Computed values

hybrid DFT (HSE06) run on rutile GeO2 (space group P42/mnm), Tc on Ge's site, charge +1, spin 1, about C2h symmetry, nucleus: Ge with 6 O at 1.87 to 1.95 Å, 3.48 Å from the atom with the most spin, mean of 2 alike (remark: the ground state is unsure) finished: quadrupole coupling eQVzz/h of ⁷³Ge = 19.5 MHz, field-gradient asymmetry η = 0.89, net spin on the atom (in its Voronoi cell) = 0.004 electrons, net s spin on the atom (in its PAW sphere) = 0.002 electrons, net p spin on the atom (in its PAW sphere) = 0.002 electrons, net d spin on the atom (in its PAW sphere) = 0.001 electrons